PBEsol gives a nickel atom occupying a platinum lattice site (3-fold site) in triclinic Pt2Pd4GeSi2 (space group No. 1) (1/6 substitution) a lattice parameter a of 3.474 Å, a lattice parameter b of 6.478 Å, a lattice parameter c of 6.516 Å, a mean distance between the dopant and its 3 nearest neighbours of 2.495 Å and a ΔV/V (per-atom volumes) of -1.095 %. r²SCAN gives a 2D form of Sb6STe8 a lattice parameter a of 7.359 Å, a lattice parameter b of 12.75 Å and a vertical distance between the top and bottom atoms of 7.443 Å.